Simulation summary

Task: estimate the SevenNet-0 (machine-learned potential) result for Ni7Co2Fe3 (P-4m2) (+2.4% (001) biaxial strain).
Answer: total energy per atom referenced to zero strain 5.596 meV atom⁻¹ and mean in-plane stress σ∥ (positive = tensile) 3.240 GPa

Task: estimate the HSE06 result for W4S5Se3 (Pm) (Pm order with 25% unlike pairs) (remark: doubtful: it includes the strain energy of another functional's geometry).
Answer: configurational energy relative to the ordered Pm structure containing 35% unlike pairs -1.277 meV atom⁻¹

Q: What does PBEsol give for ordered Mg0.5Zn0.5O (P-3m1) (+2.4% strain along [11-20], no Poisson relaxation)?
A: The electron band mass is 0.29 m0.

Task: estimate the rev-vdW-DF2 result for ordered In2Se0.5S0.5 (P3m1).
Answer: mass density 5.968 g/cm³, average nearest-neighbour interatomic distance 2.878 Å, lattice constant a 3.990 Å, cell parameter along the c axis 23.02 Å and average distance from the In site to its first coordination shell 3.037 Å

Q: What does PBE+rVV10L give for ordered Sn0.5Ge0.5Se0.75Te0.25 (Pm)?
A: The electron band mass is 0.34 m0.

Task: estimate the LDA result for tetragonal InLiO2.
Answer: atomic volume 10.7 Å^3/atom

Q: What does PBEsol give for GaSc6N7 (R-3m)?
A: The mass density is 4.768 g/cm³, the average nearest-neighbour interatomic distance is 2.212 Å, the lattice constant a is 3.144 Å, the cell parameter along the c axis is 53.41 Å and the Ga-site bond length averaged over the 6 nearest neighbours is 2.164 Å.

Q: What does r2SCAN give for BiSb3Se2Te4 (Cm) (remark: doubtful: it includes the strain energy of another functional's geometry)?
A: The E_f is -0.19 eV per atom.